DFT results

Al3Ni2 (space group P-3m1, #164), Re_Al, the lowest of the inequivalent sites, rich limits set by the pure elements or spontaneous vacancies, ignoring other compounds; PBEsol on r2SCAN geometries (remark: not checked against measurements); solution energy of Re under Ni-rich conditions, relative to bulk Re: 1.55 eV; solution energy of Re under Al-rich conditions, relative to bulk Re: 2.59 eV
β-Si3N4(0001) with 6.0 NH2 and 6.0 NH per nm², band of the scissor of NH2 bonded to Si (one mode per cell) at the reacting site after the step N-Hf(NH2)(NMe2)2* + NH3 → N-Hf(NH2)2(NMe2)* + HNMe2 (earlier: Hf(NMe2)4 binds at N-H and loses NMe2 as HNMe2, then NH3 replaces the grafted group's NMe2 with NH2, releasing HNMe2), 1.5 nm² cell; DFT-PBEsol (remark: not checked against measurements; another conformer than in r2SCAN+rVV10; the product may have lower forms); infrared intensity I_⊥ (per cell, field perpendicular to the surface plane): 0.5 km/mol
zinc blende aluminium phosphide (space group F-43m, #216), Nb_Al; r2SCAN with HSE06 band edges; ZPL position for electron capture by a center of charge +1: 1.18 eV; lattice relaxation energy for electron capture by the +1 charge state: 0.17 eV; average phonon energy ⟨ħω⟩ for electron trapping at a defect of charge +1: 46 meV; lower bound on the Huang–Rhys factor S for electron capture in charge state +1: 3.7; classical energy barrier to non-radiative electron capture by the defect in charge state +1: 1.50 eV; FWHM at room temperature of the luminescence from electron capture by a centre of charge +1: 0.25 eV
one iridium atom incorporated on the aluminum sublattice of RuAl at 2.1 Å below the Al/Ru-terminated (110) face; RPBE on rescaled rev-vdW-DF2 geometries (remark: the same calculation in rev-vdW-DF2 missed its lab check on pure metals); reaction energy ΔE for host + Ir(s) → Ir-substituted host + Al(s): 1.93 eV; E_seg (vs. equivalent site 4.2 Å deep, negative when this site is preferred): -0.06 eV